Simulation summary

1. wolframite-type ScTaO4 in P2/c, -4.5% biaxial strain in the (001) plane: DFT-PBEsol (remark: without LO-TO splitting) top zone-centre optical mode 871 1/cm
2. hexagonal hafnium diboride: DFT-PBEsol ρλ product along [001] 22.86 10⁻¹⁶ Ω m²
3. tin monocarbide in No. 156: MACE-MPA-0 (machine-learned potential) volume 16.2 Å³/atom
4. sodium octafluoroprotactinate in No. 139, uniaxially strained by +2.4% along [001]: DFT-PBEsol (remark: doubtful: two programs disagree under PBEsol) m_h* (harmonic average over directions) 3.163 mₑ
5. ordered Sr₀.₅Ca₀.₅FeO₃ in No. 123: CHGNet 0.3.0 (machine-learned potential) lowest optical-branch frequency at the BZ center (negative for an imaginary mode) -136.0 1/cm
6. gallium monotelluride, nanosheet, +2.4% in-plane biaxial strain: DFT-PBE E_vac − E_CBM 4.14 eV
7. Se₅S in No. 1: r2SCAN+D3(BJ) volume 26.7 Å³/atom
8. TiNbN2 in P4/mmm: WC density of states N(E) averaged over approximately E_F ± 0.2 eV 0.461 states/eV per atom, mean carrier speed at the Fermi energy 7.916 10⁵ m/s
9. FeNi3B4 in Cm: MACE-MPA-0 (machine-learned potential) E_f -0.26 eV/atom
10. Cu3Au-type Pt₃Sn: LAK computed bandgap 0.00 eV
11. Ba3ZrSn2O9 in Cmmm: DFT-PBE (remark: doubtful) m_h* (harmonic average over directions) 1.129 mₑ
12. γ-TiAl in P4/mmm: DFT-PBEsol (remark: without LO-TO splitting) top zone-centre optical mode 312 1/cm